According to DFT (PBEsol), orthorhombic Na2InGaH4 (space group #38) (+2.4% [001] uniaxial strain) (remark: without LO-TO splitting) has a highest zone-center phonon of 1610 cm⁻¹.
At the HSE06 hybrid DFT level, TiPtAg (space group P4/nmm) (remark: without LO-TO splitting) shows a highest zone-center phonon of 268 cm⁻¹.